Computed values

- Ba4P2O (Cmce, no. 64): SG4 volume per atom 30.5 Å3/atom
- Pt6Zn2N (Fm-3m, no. 225): DFT-HSE06 heat of formation -0.06 eV per atom
- ZrIrBi (F-43m): TASK me* 0.07 m0
- HgSiF6 (mercuric silicofluoride) (R-3, no. 148): DFT-r2SCAN computed band gap Eg 3.74 eV
- InGaAlSbP4 (Pm, no. 6): DFT (LDA) DOS within ~0.4 eV of EF 0.155 states/eV per atom, highest zone-center phonon frequency of the computed cell 408.4 cm⁻¹
- Sc3VO4Br4 (Fmm2, no. 42), at 1.5 gigapascals: rVV10 (remark: without LO-TO splitting) top zone-centre optical mode 643 cm⁻¹
- Ca2PI (R-3m, no. 166): PET-OMAD-S (machine-learned potential) heat of formation -1.50 eV per atom
- Li2LaBiTe4 (P2/m, no. 10): DFT-r2SCAN ε∞ (isotropic average) 10.07, directionally averaged long-wavelength refractive index 3.173
- Cd4HgSeTe4 (I-4, no. 82), uniaxially strained by -2.4% along [110]: DFT-PBEsol (remark: without LO-TO splitting) top zone-centre optical mode 177 cm⁻¹
- B2 iron monosilicide, at 9 gigapascals: DFT-r2SCAN volume per atom 9.8 Å3/atom
- HgMg5S4Te2 (R3, no. 146): HISS (remark: without LO-TO splitting) top zone-centre optical mode 355 cm⁻¹
- AlB2-type BaGa2: HSE12s (remark: without LO-TO splitting) top zone-centre optical mode 189 cm⁻¹
- HfTiWPd (P4mm, no. 99): SevenNet-0 (machine-learned potential) volume per atom 17.3 Å3/atom
- ScRu3B2 (P6/mmm), on the lattice of LuRu3B2: r2SCAN+SOC DOS within ~0.2 eV of EF 0.619 states/eV per atom
- Cu2Ni4Sn3Sb3 (R32, no. 155): DFT-PBEsol volume per atom 17.2 Å3/atom
- BaSrCaF6 (Imm2, no. 44): DFT-PBEsol me* 0.52 m0